DFT results

Compound	Space group	System	Method	Remark	Result
B2Co3Ga2	Cmmm	-	DFT (r2SCAN)	-	electronic DOS in a window of about ±0.2 eV centered on the Fermi energy 0.612 states/eV per atom
As3PSe6	Pm	-	r2SCAN+D3(BJ)	-	calculated E_gap 0.29 eV
As4Ca2CsRb3Sr2	Fmm2	-	DFT (PBEsol)	-	bulk elastic modulus 21 GPa
FeRuSiZr	F-43m	-	hybrid DFT (HSE06)	doubtful	conduction-band effective mass 1.16 m_e
ZrNbSn2Sb2	P4mm	-	PET-OMat-S (machine-learned potential)	without LO-TO splitting	top zone-centre optical mode 208 cm⁻¹
α-CdP2	-	ε = -1.5% along [010], all other strain components zero	DFT (PBEsol)	-	static k value 11.5
LaNiTi2	P4/mmm	cell parameters taken from LaSc2Ni	PET-OMat-S (machine-learned potential)	without LO-TO splitting	top zone-centre optical mode 166 cm⁻¹
La4Ga2Al	R-3m	-	SevenNet-0 (machine-learned potential)	-	C44 8.02 GPa; Hill-averaged Poisson ratio 0.407; longitudinal sound velocity vl (polycrystalline) 2.880 km/s; polycrystalline transverse sound velocity 1.138 km/s; Debye temperature from elastic constants 122.9 K
Al4N2PAs	I-4	-	DFT (PBEsol)	-	frequency of the highest optical mode at Γ in the computed cell 615.9 cm⁻¹
Cr2FeS4	C2/m	-2.4% biaxial strain in (001), no Poisson relaxation	DFT (PBEsol)	-	electronic DOS in a window of about ±0.2 eV centered on the Fermi energy 0.600 states/eV per atom; strain-induced change in total energy 17.03 meV atom⁻¹; half-trace of the in-plane stress tensor (compression negative) -9.379 GPa
Li3CuCl4	R3m	-	hybrid DFT (HSE06)	without LO-TO splitting	top zone-centre optical mode 408 cm⁻¹
As3GaIn4P2	Imm2	+3% biaxial strain in (001), no Poisson relaxation	HISS	-	calculated Eg (direct) 0.905 eV; strain-induced change in total energy 21.56 meV atom⁻¹; half-trace of the in-plane stress tensor (compression negative) 4.199 GPa
AlAsInP	Pmm2	cell parameters taken from InGaPAs	DFT (r2SCAN)	-	mean nearest-neighbour distance 2.456 Å; ⟨d⟩ from the Al site to its 4 NNs 2.433 Å
fcc Au	-	+1% uniaxial strain parallel to [110]	hybrid DFT (HSE06)	-	electronic DOS in a window of about ±0.2 eV centered on the Fermi energy 0.236 states/eV per atom; average Fermi velocity 16.26 10⁵ m/s
ordered Ba0.5Sr0.5Te	R-3m	ε = +3% along [11-20], all other strain components zero	MACE-MPA-0 (machine-learned potential)	-	strain-induced change in total energy 6.092 meV atom⁻¹; uniaxial stress (tension positive) 1.551 GPa
CaNiGeSi2	I4mm	-	hybrid DFT (HSE06)	without LO-TO splitting	top zone-centre optical mode 342 cm⁻¹
Ag8NbV	Cmmm	-	DFT (PBEsol)	-	Debye temperature from elastic constants 251.8 K
AsAu3Se4	P-43m	-	DFT (r2SCAN)	-	electronic DOS in a window of about ±0.2 eV centered on the Fermi energy 0.514 states/eV per atom
N6TiVZr4	P3m1	-	SevenNet-0 (machine-learned potential)	without LO-TO splitting	top zone-centre optical mode 511 cm⁻¹
Cr3Nb	Immm	-	revTPSS	-	electronic DOS in a window of about ±0.2 eV centered on the Fermi energy 0.622 states/eV per atom; average Fermi velocity 5.036 10⁵ m/s
Ta2WO8	Cm	+1.5% biaxial strain in the (001) plane	DFT (PBEsol)	doubtful	min. W–1NN distance 1.779 Å; longest center-to-vertex distance in the W coordination polyhedron 2.079 Å
GeSiCSn	Cc	at 5 GPa	hybrid DFT (HSE06)	-	wavenumber of the lowest-lying optical phonon at the Brillouin zone centre (negative if imaginary) 100.3 cm⁻¹
MgAgCu2	I-4m2	-	DFT (PBEsol)	-	electronic DOS in a window of about ±0.2 eV centered on the Fermi energy 0.298 states/eV per atom; average Fermi velocity 11.26 10⁵ m/s; modulus of rigidity (Hill average) 30.92 GPa; isotropic Young's modulus in the Voigt–Reuss–Hill (VRH) scheme 84.63 GPa; C11 120.1 GPa; C12 107.1 GPa
Al2Cu2NbPd2Ti	P-4m2	-	PET-MAD-S 1.6 (machine-learned potential)	-	bulk elastic modulus 157 GPa